Computed values

| crystal | space group | system | theory | remark | orientationally averaged effective hole mass (harmonic average) [m₀] |
|---|---|---|---|---|---|
| W3MoO12 | Cm | +2.4% uniaxial strain along [100], other dimensions held | PBEsol | doubtful | 1.811 |
| byströmite (magnesium antimonate) | - | - | SCAN | - | 1.502 |
| niobium pentoxide | I4/mmm | pressure: 1.5 GPa | LDA | doubtful | 1.452 |
| Sn₃Ge₃N₈ | R3 | - | PBE | doubtful | 1.690 |
| GaAlSe₃ (gallium aluminum selenide) | Cm | - | AM05 | doubtful | 0.800 |
| GeSi3O8 | C2 | +2% biaxial strain in the (001) plane | rev-vdW-DF2 | - | 2.185 |
| Pb₂MgSe₂Te | P-3m1 | [0001] axis strained uniaxially by +2.4% | PBEsol | doubtful: the gap is so narrow that the bands may be inverted | 0.230 |
| NaInO2 | R-3m | +1.6% biaxial strain in the (0001) plane | GLLB-SC | doubtful | 2.620 |